First-principles data

At the PBE0-D3(BJ) level, the gas-phase reaction WCl5(PMe3) → WCl5 + PMe3 shows a reactant W-P distance to the leaving group of 2.580 Å, a total bond order to the leaving ligand (Wiberg-Mayer analysis) of 0.53, a relaxed force constant of the breaking bond of 130 N/m, a q$_{Bader}$(leaving ligand) in the reactant of 0.30 e and an electronic bond dissociation energy without fragment relaxation of 230 kJ mol⁻¹.